According to PBEsol, tellurium incorporated on the selenium sublattice (TeSe) (site 3 of 5) in Hg3Cd3SSe5 (space group P3m1) (1 out of 15) has a substitutional energy of 0.5 eV.

According to RPBE+D3, a (11-20)-oriented Al3P2As surface (space group P3m1) (slab thickness = 3.9 Å) has an EA of 3.6 eV.

According to PBE+D3(BJ), a 2D slab of tungsten disulphide (WS2) (space group P63/mmc) (1-layer-thick film) has an average electron effective mass of 0.32 m0.

According to r²SCAN, the (110) surface of NiRu (space group P4/mmm) (7.2 Å film) has a surface energy σ of 2.8 J/m2.

At the PBEsol level, a (11-20)-oriented AlGaNAs surface (space group P3m1) (slab thickness = 7.0 Å) shows an E_vac − E_VBM of 4.9 eV.

At the PBEsol level, a (0001)-oriented beta-tin(IV) nitride surface (slab thickness = 3.4 Å) shows an EA of 4.9 eV.

At the r²SCAN level, TaW2 (space group Fmmm) (under -1.2% of biaxial strain in the (001) plane ({110} on the underlying cubic axes)) shows a near-Fermi-level density of states (DOS, window half-width ≈ 0.4 eV) of 0.464 states/eV per atom.

In the lab, undoped CdF2 (Fm-3m) shows a band gap of 8.0 eV (approximate). At the PBEsol level, oxygen incorporated on the fluorine sublattice (OF) in cadmium(II) fluoride (CdF2) (space group I4/mmm) (2.5% O-doped, under -1.2% (001) epitaxial strain) shows a calculated largest energy gap near the Fermi level of 2.080 eV and a calculated energy of the lowest unoccupied state relative to the highest occupied state of 0.000 eV.

According to PBE, HfTaO4 (space group R-3m) has an enthalpy of formation of -2.8 eV/atom.

According to MACE-MPA-0 (machine-learned potential), Bi2GaScO6 (space group R3) has a bulk elastic modulus of 91 GPa.

According to WC, a (11-20)-oriented AlGa2NP2 surface (space group P3m1) (slab thickness = 7.3 Å) has an E_vac − E_VBM of 5.4 eV.

According to r²SCAN, a (010)-oriented Nb3TaO8 surface (space group Cmmm) (slab thickness = 3.5 Å) has an average distance from each atom to its closest neighbor of 1.964 angstrom, a film thickness (nucleus to nucleus) of 2.531 angstrom and a closest atom–atom distance of 1.946 angstrom.

At the SCAN level, a (11-20)-oriented film of Na2HCl (film thickness ~7 Å, {110}-oriented with respect to the parent cubic axes, I in place of the outermost Cl) shows a calculated electronic band gap of 3.9 eV.

At the PBEsol level, the (001) surface of YN (space group Fm-3m) (7.2 Å film) (remark: doubtful: it includes the strain energy of another functional's geometry) shows a surface energy σ of 1.1 J/m2.

Experiment gives bulk Cr (bcc, Im-3m) a band gap of 0 eV (a metal, no gap). At the PBEsol level, the (001) surface of Cr (space group Im-3m) (4.2 Å film) (remark: doubtful) shows a calculated electronic band gap of 0.0 eV.

At the BLYP level, Rh3LaB2 (space group P6/mmm) shows a near-Fermi-level density of states (DOS, window half-width ≈ 0.4 eV) of 0.470 states/eV per atom.